Computed values

ωB97M-V/C-PCM//B3LYP-D4 gives the aqueous-phase hydrolysis of the Si-O linkage by water in the Si(OH)3-OSi(OH)3 cluster representing SiO2 (4 further explicit waters, in pure water, associative path) (remark: this method missed its lab check) a largest free energy barrier at 25 °C measured from the reactants or any preceding minimum of 89.0 kJ mol⁻¹ and a base-10 logarithm of the per-bond Eyring rate (s⁻¹) in neat water at 25 °C of -2.8.
LC-ωPBE-D3(BJ)/SMD//B3LYP-D4 gives the silicon nitride wet-etch step in which aqueous H3O⁺ breaks the Si-N bond of the model cluster Si(NH2)F2-NH2 by acid hydrolysis (3 further explicit waters, etchant at 1 mol/L, an alternative to the lowest path found, associative path) (remark: this method missed its lab check; rough, as a constrained structure stands in for a saddle; ωB97M-V's Si-N barriers are far below those from measured etch rates) a largest free energy barrier at 25 °C measured from the reactants or any preceding minimum of 78.1 kJ mol⁻¹.
PBE0-D3(BJ)/SMD//B3LYP-D4 predicts that the aqueous oxidation of the Si-Si bond of SiH2(OH)-SiH(SiH3)2 (a cluster model of silicon) by peracetic acid (3 further explicit waters, etchant at 1 mol/L, an alternative to the lowest path found, multistep oxidation) (remark: this method missed its lab check) has a largest free energy barrier at 25 °C measured from the reactants or any preceding minimum of 72.8 kJ mol⁻¹.
r²SCAN-D4/SMD//B3LYP-D4 predicts that aqueous-phase Zn–O bond scission by HCl in the Zn(OH)(H2O)2–OSn(OH)3 cluster model of In-, Ga-, Zn- or Sn-based oxides (IGZO, ITO, etc.) (3 further explicit waters, etchant at 1 mol/L, its parts already together, a path on which the metal first binds the new group) (remark: this method missed its lab check; the metal has fewer neighbors than in many solids, so may react far more easily than its film; the metal may hold too few waters; ωB97M-V's barriers on metals are below measured ones; forms with a further bridge, which can be much lower, were left out) has a largest free energy barrier at 25 °C measured from the reactants or any preceding minimum of 21.9 kJ mol⁻¹ and a log10 k (Eyring, per bond, k in s⁻¹, 25 °C, 1 M preassociated etchant) of 9.0.
ωB97M-V/C-PCM//B3LYP-D4 predicts that Si-Si bond oxidation by H2O2 in water (silicon cluster model Si(SiH3)2(OH)-SiH3) (no further explicit waters, etchant at 1 mol/L, one-step oxidation) (remark: this method missed its lab check; a closed shell was kept, though an open one is lower; probably too high, as this functional overestimates saddles with a long O-O bond) has a largest free energy barrier at 25 °C measured from the reactants or any preceding minimum of 150.6 kJ mol⁻¹ and a log10(k_Eyring/s⁻¹) per bond at 25 °C with 1 mol/L etchant of -13.6.
ωB97M-V/SMD//B3LYP-D4 gives the aqueous oxidation of the Si-Si bond of SiH2(OH)-Si(SiH3)(GeH3)2 (a cluster model of SiGe) by peracetic acid (3 further explicit waters, etchant at 1 mol/L, an alternative to the lowest path found, one-step oxidation) (remark: this method missed its lab check) a largest free energy barrier at 25 °C measured from the reactants or any preceding minimum of 90.4 kJ mol⁻¹.
ωB97M-V/SMD//B3LYP-D4 predicts that Ge(SiH3)2F-H + HF2⁻ (aqueous Ge-H cleavage, SiGe cluster model) (3 further explicit waters, etchant at 1 mol/L, direct path with no adduct) (remark: this method missed its lab check; ωB97M-V's barriers for Ge and SiGe are far above those from measured etch rates) has a largest free energy barrier at 25 °C measured from the reactants or any preceding minimum of 115.2 kJ mol⁻¹, a log10(k_Eyring/s⁻¹) per bond at 25 °C with 1 mol/L etchant of -7.4 and a log10 of the dilute-limit bimolecular TST rate constant per bond in M⁻¹ s⁻¹ at 25 °C of -7.4.
DLPNO-CCSD(T)/CBS//B3LYP-D4 plus ωB97M-V/SMD solvation predicts that GeH(SiH3)F-H + HF2⁻ (aqueous Ge-H cleavage, SiGe cluster model) (3 further explicit waters, etchant at 1 mol/L, an alternative to the lowest path found, direct path with no adduct) (remark: this method missed its lab check; ωB97M-V's barriers for Ge and SiGe are far above those from measured etch rates) has a largest free energy barrier at 25 °C measured from the reactants or any preceding minimum of 136.4 kJ mol⁻¹.
ωB97M-V/C-PCM//B3LYP-D4 predicts that the neutral aqueous hydrolysis of Si(OH)3-Cl at the Si–Cl bond (3 further explicit waters, in pure water, an alternative to the lowest path found, direct path with no adduct) (remark: this method missed its lab check) has a largest free energy barrier at 25 °C measured from the reactants or any preceding minimum of 41.6 kJ mol⁻¹.
ωB97M-V/C-PCM//B3LYP-D4 gives the Si(OH)3-SiH3 + HO2⁻ reaction in water (Si–Si bond oxidation, silicon cluster model) (6 further explicit waters, etchant at 1 mol/L, multistep oxidation) (remark: this method missed its lab check) a largest free energy barrier at 25 °C measured from the reactants or any preceding minimum of 42.0 kJ mol⁻¹ and a log10(k_Eyring/s⁻¹) per bond at 25 °C with 1 mol/L etchant of 5.4.
r²SCAN-D4/SMD//B3LYP-D4 gives the aqueous-phase reaction of HF2⁻ with the hydrogen-terminated Si10 cage that cleaves the Si(OH)-Si bond at a corner representing the (111) surface (3 further explicit waters, etchant at 1 mol/L, associative path) (remark: this method missed its lab check) a largest free energy barrier at 25 °C measured from the reactants or any preceding minimum of 62.7 kJ mol⁻¹ and a log10(k_Eyring/s⁻¹) per bond at 25 °C with 1 mol/L etchant of 1.8.
PBE0-D3(BJ)/SMD//B3LYP-D4 predicts that the attack of F⁻(aq) that cleaves the Hf–O linkage in HfF3–OSi(OH)3 (a molecular model of hafnium silicate) (3 further explicit waters, etchant at 1 mol/L, a path on which the metal first binds the new group) (remark: this method missed its lab check; rough, as its top isn't a saddle; the metal has fewer neighbors than in many solids, so may react far more easily than its film; the metal may hold too few waters; ωB97M-V's barriers on metals are below measured ones; forms with a further bridge, which can be much lower, were left out) has a largest free energy barrier at 25 °C measured from the reactants or any preceding minimum of 50.0 kJ mol⁻¹ and a log10(k_Eyring/s⁻¹) per bond at 25 °C with 1 mol/L etchant of 4.0.
ωB97M-V/SMD//B3LYP-D4 gives the aqueous cleavage of the V-O bond of VO(OH)2-OVO(OH)2 (a cluster model of V2O5) by H2O2 (keeping its O-O bond) (3 further explicit waters, etchant at 1 mol/L, a path on which the metal first binds the new group) (remark: this method missed its lab check; the metal has fewer neighbors than in many solids, so may react far more easily than its film; the metal may hold too few waters; ωB97M-V's barriers on metals are below measured ones; forms with a further bridge, which can be much lower, were left out) a largest free energy barrier at 25 °C measured from the reactants or any preceding minimum of 47.9 kJ mol⁻¹ and a log10(k_Eyring/s⁻¹) per bond at 25 °C with 1 mol/L etchant of 4.4.
r²SCAN-D4/SMD//B3LYP-D4 predicts that the aqueous cleavage of the Si-Si bond of Si(SiH3)(CH3)(OH)-SiH3 (a cluster model of silicon with carbon) by OH⁻ (3 further explicit waters, etchant at 1 mol/L, an alternative to the lowest path found, direct path with no adduct) (remark: this method missed its lab check) has a largest free energy barrier at 25 °C measured from the reactants or any preceding minimum of 67.4 kJ mol⁻¹.
ωB97M-V/C-PCM//B3LYP-D4 predicts that aqueous-phase Si–F bond scission by water, assisted by NH3, in a Si(OSiH3)3–F cluster representing fluorinated SiO2 (3 further explicit waters, etchant at 1 mol/L, an alternative to the lowest path found, associative path) (remark: this method missed its lab check) has a largest free energy barrier at 25 °C measured from the reactants or any preceding minimum of 59.5 kJ mol⁻¹.
LC-ωPBE-D3(BJ)/SMD//B3LYP-D4 predicts that the cleavage of the Ga–As bond by aqueous OH⁻ in the Ga(OH)2(H2O)-AsH2 cluster model of GaAs (1 further explicit water, etchant at 1 mol/L, hydrolysis) (remark: this method missed its lab check; the metal has fewer neighbors than in many solids, so may react far more easily than its film; the metal may hold too few waters; with so few waters the separated reactants lie too high, so the etchant seems too reactive; ωB97M-V's barriers on metals are below measured ones) has a largest free energy barrier at 25 °C measured from the reactants or any preceding minimum of 95.0 kJ mol⁻¹ and a log10(k_Eyring/s⁻¹) per bond at 25 °C with 1 mol/L etchant of -3.9.
PBE0-D3(BJ)/SMD//B3LYP-D4 predicts that the aqueous reaction Si(NHSiH3)(NH2)2-NHSiH3 + OH⁻ (Si–N scission, SiN_x cluster model) (3 further explicit waters, etchant at 1 mol/L, associative path) (remark: this method missed its lab check; ωB97M-V's Si-N barriers are far below those from measured etch rates) has a largest free energy barrier at 25 °C measured from the reactants or any preceding minimum of 61.6 kJ mol⁻¹ and a log10(k_Eyring/s⁻¹) per bond at 25 °C with 1 mol/L etchant of 2.0.
r²SCAN-D4/SMD//B3LYP-D4 gives the aqueous cleavage of the Ge-F bond of [GeF4-F]⁻ by water (helped by HF) (3 further explicit waters, etchant at 1 mol/L, associative path) (remark: this method missed its lab check) a largest free energy barrier at 25 °C measured from the reactants or any preceding minimum of 57.5 kJ mol⁻¹ and a log10(k_Eyring/s⁻¹) per bond at 25 °C with 1 mol/L etchant of 2.7.
ωB97M-V/C-PCM//B3LYP-D4 predicts that the aqueous cleavage of the Ge-Si bond of GeH2(SiH3)-SiH3 (a cluster model of SiGe) by HCl (3 further explicit waters, etchant at 1 mol/L, its parts already together, direct path with no adduct) (remark: this method missed its lab check; ωB97M-V's barriers for Ge and SiGe are far above those from measured etch rates) has a largest free energy barrier at 25 °C measured from the reactants or any preceding minimum of 162.2 kJ mol⁻¹ and a log10 k (Eyring, per bond, k in s⁻¹, 25 °C, 1 M preassociated etchant) of -15.6.
r²SCAN-D4/SMD//B3LYP-D4 predicts that the cleavage of the Si–Si bond in the Si cluster model SiH2(OH)-Si(OH)3 by aqueous HF2⁻ (3 further explicit waters, etchant at 1 mol/L, an alternative to the lowest path found, associative path) (remark: this method missed its lab check) has a largest free energy barrier at 25 °C measured from the reactants or any preceding minimum of 90.0 kJ mol⁻¹.
ωB97M-V/C-PCM//B3LYP-D4 gives the aqueous cleavage of the B-O bond of B(OH)2-OPO(OH)2 (a cluster model of borophosphosilicate glass) by F⁻ (3 further explicit waters, etchant at 1 mol/L, associative path) (remark: this method missed its lab check) a largest free energy barrier at 25 °C measured from the reactants or any preceding minimum of 36.0 kJ mol⁻¹ and a log10(k_Eyring/s⁻¹) per bond at 25 °C with 1 mol/L etchant of 6.5.
r²SCAN-D4/SMD//B3LYP-D4 gives the aqueous cleavage of the B-O bond of B(OH)2-OSi(OH)3 (a cluster model of borosilicate glass) by F⁻ with NH4⁺ (3 further explicit waters, etchant at 1 mol/L, its parts already together, associative path) (remark: this method missed its lab check) a largest free energy barrier at 25 °C measured from the reactants or any preceding minimum of 52.4 kJ mol⁻¹ and a log10 k (Eyring, per bond, k in s⁻¹, 25 °C, 1 M preassociated etchant) of 3.6.
r²SCAN-D4/SMD//B3LYP-D4 predicts that Si–Si bond scission in SiH3-SiH3 (Si cluster model) by aqueous HF2⁻ (3 further explicit waters, etchant at 1 mol/L, associative path) (remark: this method missed its lab check) has a largest free energy barrier at 25 °C measured from the reactants or any preceding minimum of 93.1 kJ mol⁻¹ and a log10(k_Eyring/s⁻¹) per bond at 25 °C with 1 mol/L etchant of -3.5.
PBE0-D3(BJ)/SMD//B3LYP-D4 predicts that the aqueous cleavage of the Si-O bond of SiF3-OB(OH)3⁻ (a cluster model of borosilicate glass) by OH⁻ (3 further explicit waters, etchant at 1 mol/L, a second alternative to the lowest path found, associative path) (remark: this method missed its lab check; continuum solvation is poor at so high a charge) has a largest free energy barrier at 25 °C measured from the reactants or any preceding minimum of 59.4 kJ mol⁻¹.